Simulation summary

Calculations on the (001) surface of triclinic WO3 [P-1] with r²SCAN yield a γ_surf of 0.46 J/m².
Calculations on the (01-1) surface plane of RhGe15Te8Se8 [P1, triclinic] with r²SCAN yield a γ_surf of 0.30 J/m².